DFT results

Task: estimate the r2SCAN+rVV10 result for a free-standing (111) film of 3 cation layers cut from polar orthorhombic (Pca21) ZrO2 (polar axis c, with 1 × (OH⁻ added on the positive face and H⁺ added on the negative face) per 46 Å² cell) (remark: not checked against measurements; sensitive to the arrangement of H).
Answer: E$_{vac}$ at the face with positive polarisation charge referenced to E$_{vac}$ at the face with negative polarisation charge 0.34 eV and ΔIP vs. bare film (bulk VBM reference, mean of both surfaces) -0.57 eV

Task: estimate the r2SCAN+rVV10 result for a freestanding (011)-oriented HfO$_{2}$ thin film 8 cation layers thick, cut from the ferroelectric orthorhombic Pca2_1 phase (polar axis ∥ c, double-sided H$_{2}$O adsorption at 3 per 37 Å² per face) (remark: not checked against measurements; sensitive to the arrangement of H).
Answer: E$_{vac}$ at the face with positive polarisation charge referenced to E$_{vac}$ at the face with negative polarisation charge -2.50 eV